[r2SCAN+rVV10//rev-vdW-DF2] the reaction Ru(acac)* + O* → Ru* + CH3C(O)2CHC(CH3)O* on Ru(0001), acac: acetylacetonate (remark: this method puts whole depositions too far uphill): reaction energy (each species adsorbed separately) = 0.94 eV
[RPBE//rev-vdW-DF2] CO* dissociation to C* and O* on NiSi2(111) terminated by Si (remark: not checked against measurements): reaction energy (each species adsorbed separately) = 0.69 eV
[transition-state theory on r2SCAN+rVV10] a-Si3N4 surface bearing 4.3 NH2 groups and 4.3 NH groups per nm², reaction CH3O3S* + H2 → MeSO3H + H* at a full inhibitor layer of methanesulfonic acid (bound by MeSO3H + NH2* → CH3SO3* + NH3; 3.4 per nm²), cell footprint 1.16 nm², gas pressure set to 10 Pa (remark: this method missed its lab check on layers' densities and losses; its edge-sharing tetrahedra may be unusually reactive; one patch of a glass that a learned potential made; the slab has a lower form): Arrhenius activation energy of the reaction from the adsorbed state (250 °C) = 2.09 eV, log10 of the prefactor of the reaction from the adsorbed state in s⁻¹ (250 °C) = 9.6, log10 of the rate constant of the reaction from the adsorbed state in s⁻¹ (250 °C) = -10.6, log10 of the reverse rate constant in s⁻¹ (250 °C) = 1.4, Arrhenius activation energy of desorption of the gaseous product (250 °C) = 0.55 eV, log10 of the prefactor of desorption of the gaseous product in s⁻¹ (250 °C) = 16.1
[ωB97M-V/C-PCM//B3LYP-D4] aqueous MoO2(OH)-OMoO2OH + HCl reaction (Mo–O cleavage, MoO3 cluster model), 3 additional explicit water molecules, 1 M preassociated etchant, incoming ligand binds to the metal first (remark: this method missed its lab check; includes the metal's uptake of water; the metal may hold too few waters; forms with a further bridge, which can be much lower, were left out): Gibbs energy of the product complex relative to the separated reactants (25 °C) = -0.2 kJ/mol
[rev-vdW-DF2] solid Zn(C14H28N3OS)2 (C14H28N3OS has SMILES CC(C)N(C(=O)N=C([S-])N(C(C)C)C(C)C)C(C)C), P21 molecular crystal, primitive cell of 2 formula units (remark: this method missed its lab check on differences between like compounds; probably too high, as the crystal has no thermal expansion or disorder; a very soft mode may overstate the entropy and pressure): sublimation entropy at 298 K and 1 bar = 296 J/(mol K)
[transition-state theory on ωB97M-V//PBE0-D3(BJ)] gas-phase reaction GaH2(NiPr2) → GaH + HNiPr2 (remark: not checked against measurements): log10 of the high-pressure rate constant in s⁻¹ (200 °C) = -14.0, log10 of the high-pressure rate constant in s⁻¹ (300 °C) = -9.2, log10 of the high-pressure rate constant in s⁻¹ (400 °C) = -5.8
[DLPNO-CCSD(T)/CBS//B3LYP-D4 plus ωB97M-V/SMD solvation] Ge–Si bond cleavage in GeH2(OH)-SiH3 (a cluster model of SiGe) by OH⁻ in aqueous solution, with 3 extra explicit water molecules and 1 M etchant, via an associative route (remark: this method missed its lab check; the change with temperature is unreliable; ωB97M-V's barriers for Ge and SiGe are far above those from measured etch rates): log10 of the Eyring rate per bond in s⁻¹ (80 °C, 1 mol/L of etchant) = -2.7
[PBE0-D3(BJ)] gas-phase reaction GaMe2(OiPr) + HF → GaMeF(OiPr) + CH4: magnitude of the transition state's imaginary frequency = 978 cm-1, F-H distance in the transition state (breaking bond) = 1.142 Å, Ga-C distance in the transition state (breaking bond) = 2.145 Å, C-H distance in the transition state (forming bond) = 1.438 Å, Ga-F distance in the transition state (forming bond) = 2.054 Å